Simulation summary

Ca2Rh3Sb [R-3m]
functional: hybrid DFT (HSE06)
stiffness matrix element C33: 220.6 GPa
stiffness matrix element C44: 40.97 GPa
Poisson's ratio (Voigt–Reuss–Hill average): 0.313
polycrystalline longitudinal elastic wave velocity v_l: 4.960 km/s
transverse wave speed c_T in a polycrystalline solid: 2.586 km/s
Debye temperature from elastic wave velocities: 323.0 K